Simulation summary

With r2SCAN+rVV10, we obtain for the reaction Si-C + HCl → Si-Cl + H-C of one molecule with one Si-C bond in amorphous silicon oxycarbide with 9% C and no H (modelled as Si42C10O64) (at one 1.88 Å bond picked for a low product, with the attacked Si bonded to 3 O and 1 C, and the leaving C to 4 Si at angles of 108°, 110° and 128° to the bond) (remark: barely checked against measurements; the glass is a bond-switching model; other bonds change too; probably about 0.2 eV too low, to judge by coupled cluster on molecules; the highest of 2 saddles) an E(TS) − E(free molecule) − E(empty glass) of 2.84 eV and a transition-state energy above the molecule's lowest state beside the bond of 3.26 eV.